When rhombohedral AgAlF6 in R-3 is calculated with DFT-HSE06 (remark: doubtful: the result may have an error that comes from the set-up or the analysis; without LO-TO splitting), the top optical phonon is 660 cm-1.
When rhombohedral S3SeSn2 in R-3m (+2.4% biaxial strain in the (0001) plane, other dimensions held) is calculated with DFT-PBEsol (remark: without LO-TO splitting), the top optical phonon is 300 cm-1.
When tetragonal CuFSeSr in P4/nmm (+2% uniaxial strain along [110], other dimensions held) is calculated with DFT-PBEsol (remark: without LO-TO splitting), the top optical phonon is 298 cm-1.
We ran DFT-HSE06 on tetragonal BiBr2CaClPb2 in P4/mmm (remark: without LO-TO splitting) and found that its top optical phonon is 191 cm-1.
We ran SevenNet-l3i5 (machine-learned potential) on monoclinic Be2PbSeSnTe3 in Pm (remark: without LO-TO splitting) and found that its top optical phonon is 458 cm-1.
When rhombohedral AsCdNTh in R-3m is calculated with DFT-r2SCAN (remark: without LO-TO splitting), the top optical phonon is 537 cm-1.
When tetragonal O2Ru in P4_2/mnm (-2.25% biaxial strain in the (001) plane) is calculated with PET-OMat-S (machine-learned potential) (remark: without LO-TO splitting), the top optical phonon is 739 cm-1. Experimentally, unstrained O2Ru (rutile, P42/mnm) has a highest zone-centre phonon of 716 cm⁻¹ (single crystal, B2g, highest of Raman-active modes only, Raman scattering).
When tetragonal As4BeGe2Mg in I-4 is calculated with SevenNet-l3i5 (machine-learned potential) (remark: without LO-TO splitting), the top optical phonon is 450 cm-1.